Simulation summary

[HSE06] SnCdCu₂Te₄ (I4̄2m, tetragonal), P_Cu center, 1 in 8: calculated largest energy gap near the Fermi level = 0.577 eV, calculated E_LUMO − E_HOMO = 0.577 eV